Calculated properties

* Ti3P [P42/n], (001) surface, ending in Ti over Ti and TiP: r2SCAN work function φ 3.17 eV
* In2O3 [Ia-3, No. 206], migration of the Cu interstitial, bixbyite, 2+ charge state, unpaired electrons: 1: r2SCAN barrier to long-range migration in three dimensions 0.34 eV
* α-quartz SiO2 [P3221], As on Si's site next to C on O's site: HSE06 (remark: As_Si–C_O(+4) may not be converged; As_Si–C_O can rearrange into a lower defect; the host may rearrange around As_Si–C_O(+4)) metastable transition level ε(+4/+3) measured from the VBM 0.73 eV, metastable transition level ε(+4/+3) measured down from the CBM 7.05 eV
* hexagonal diamond Si [P63/mmc], Si vacancy, in the growth that favours it most: r²SCAN with HSE06 band edges (remark: In silicon so small a cell misses the pairing of the vacancy's bonds, so +1 comes out stable, which it isn't, and in r2SCAN the levels were 0.4 eV off) defect formation energy at the valence band maximum (q = 0) 3.94 eV, defect formation energy at the valence band maximum (q = -1) 4.42 eV, defect formation energy at the valence band maximum (q = -2) 5.19 eV, defect formation energy at the valence band maximum (q = -3) 6.80 eV
* anti-bixbyite Mg3As2, Cu_{Mg}: r²SCAN with HSE06 band edges (remark: further charges may be stable) PL FWHM (300 K, electron capture, initial charge 0) 0.26 eV
* La3CuGeS7 [P63], Cu vacancy: DD-RSH-CAM transition level ε(+1/-1) measured from the VBM 0.69 eV, transition level ε(+1/-1) measured down from the CBM 2.37 eV
* Zn2TeSe [P3m1], (11-20) surface, ending in Zn2TeSe over Zn2TeSe, from the bulk band edges: r²SCAN+rVV10 conduction band minimum below the vacuum level 4.25 eV
* monoclinic HfO2, nearest-neighbor F_{O}–Ti_{Hf} pair: PBE0 transition level ε(+1/0) measured from the VBM 3.67 eV, transition level ε(0/-1) measured from the VBM 5.32 eV